Simulation summary

SnHfSe2Te2 [C2/m, #12], (010) face, 7.7 Å slab by r2SCAN meta-GGA => VBM depth below vacuum 5.4 eV
Mo2SSe3 [Pmm2] by GW (G₀W₀@r2SCAN) => calculated largest spacing between adjacent energy levels near the Fermi level 1.214 eV, calculated E_gap (HOMO-LUMO) 1.214 eV
Sn3ScMg2, thin (100)-oriented layer, ~9 Å slab cut parallel to {110} of the tetragonal parent structure, with Zn occupying the outermost Mg sites by HISS => near-Fermi-level density of states (DOS, window half-width ≈ 0.2 eV) 0.455 states/eV per atom
Nb3HfCa4N8 [R-3m, #166], neutral point defect V_{Ca} (site 1 of 2), 32-atom simulation cell, with respect to the elemental phases by HSE06 hybrid DFT (remark: doubtful: it includes the strain energy of another functional's geometry) => formation enthalpy 2.5 eV
Mn2SrBaO5 [P4/mmm, #123], point defect Ti_{Mn}, 1-in-8 replacement by HSE06 hybrid DFT (remark: not the ground state) => near-Fermi-level density of states (DOS, window half-width ≈ 0.4 eV) 0.043 states/eV per atom, spin polarization around the Fermi energy 100 %, net μ_spin per cell 29 Bohr magnetons, maximum local spin moment 3.772 Bohr magnetons
ordered GaP0.5Sb0.5 [C2/m, #12] by HSE06 hybrid DFT (remark: doubtful: it includes the strain energy of another functional's geometry) => enthalpy of formation 0.0 eV per atom
InGa3N2Sb2 [C2] by GGA-PBEsol => near-Fermi-level density of states (DOS, window half-width ≈ 0.4 eV) 0.168 states/eV per atom, G_VRH 41.01 GPa, VRH Young's modulus 106.7 GPa, isotropic Poisson ratio (VRH) 0.301
hcp Ni, point defect Sn_{Ni}, 1-in-36 replacement by r2SCAN meta-GGA => substitution energy 0.2 eV
Tl5ScS4 [C2/m, #12], 2D sheet, 2-layer stack by r2SCAN+rVV10 => average distance from each atom to its closest neighbor 2.749 Å, distance between the outermost atomic planes 14.97 Å, average layer-to-layer distance 8.550 Å
Cd3Zr [Pm-3m, #221], (111) face, 10.0 Å slab by GGA-PBEsol => workfunction 4.0 eV
Hg3Se2Te [Pmm2, #25], neutral point defect V_{Se} (site 2 of 3), 24-atom simulation cell by PBE0-1/3 => calculated largest spacing between adjacent energy levels near the Fermi level 1.385 eV, calculated E_gap (HOMO-LUMO) 1.385 eV
ZrSc4N5 [Immm, #71], (010) face, 8.9 Å slab by r2SCAN meta-GGA => surface energy γ 1.5 J/m²